[PBEsol] intergranular aluminum diffusion along the Σ3(111)[1-10] symmetrical tilt boundary in fcc iridium (remark: the same calculation in r2SCAN missed its lab check): Al–V pair migration energy along [1-10] (Ir sites) = 2.49 eV, Al–V pair migration energy along [11-2] (Ir sites) = 2.49 eV